Simulation summary

Compound & Symmetry & Method & Shortest Te–X distance (X in the first shell) [Å] & Largest Te–ligand distance in the first coordination shell [Å] \\
\hline
K$_2$TeBr$_4$I$_2$ & C2/m, monoclinic & HSE06 & 2.708 & 2.932 \\
Zr2Se3Te & C2/m & HSE06+D3 & 2.894 & 2.902 \\
Sn$_4$Ge$_2$Se$_3$Te$_3$ & P2/m, monoclinic & r2SCAN & 2.982 & 3.170 \\